Compound	System	Theory	Remark	Result
amorphous In-Ga-Zn-O (In:Ga:Zn = 2:1:1)	O atom (neighbours Zn at 1.89 Å (which has 4 O), Zn at 1.96 Å (4 O), In at 2.09 Å (5 O), Zn at 2.19 Å (5 O); 2.5 Å from the defect) at an O vacancy (charge +2; the missing O was bonded to 3 In and 1 Zn; nearest metals In at 2.1 Å, In at 2.4 Å, Zn at 2.5 Å, In at 2.8 Å and Zn at 3.1 Å), broadening of 1 eV, energy axis shifted so the ZnO peak matches experiment	r²SCAN with half a core hole	such values missed their lab check; a learned potential made the glass; includes a lasting rearrangement of the glass	leading-edge position of the O K-edge XAS at σ_abs = 0.25 Mb 531.78 eV; O K-edge XAS centroid (528–548 eV) 538.93 eV; X-ray absorption peak energy Ep (O K edge, 1st of 5 peaks) 535.4 eV; energy of the 2nd of 5 maxima in the oxygen K-edge X-ray absorption spectrum 537.5 eV; O K-edge photoabsorption peak location (no. 3 of 5) 540.3 eV; O K-edge XAS peak position (4th of 5 peaks) 544.3 eV
amorphous In-Ga-Zn oxide (In:Ga:Zn = 1:3:2)	O atom (of a hydroxyl; neighbours Ga at 1.99 Å (which has 5 O), Ga at 2.00 Å (4 O), In at 2.44 Å (6 O); H at 0.970 Å; 0.97 Å from the defect) at interstitial H (charge +1; as a hydroxyl; nearest metals Ga at 2.5 Å, Ga at 2.6 Å, In at 2.9 Å, In at 3.3 Å and Zn at 3.5 Å), 1 eV broadening, energy scale calibrated to ZnO's measured peak	r²SCAN with a full core hole	such values missed their lab check; a learned potential made the glass	leading-edge position of the O K-edge XAS at σ_abs = 0.25 Mb 533.82 eV; O K-edge XAS centroid (528–548 eV) 539.38 eV; X-ray absorption peak energy Ep (O K edge, 1st of 2 peaks) 535.8 eV; energy of the 2nd of 2 maxima in the oxygen K-edge X-ray absorption spectrum 546.1 eV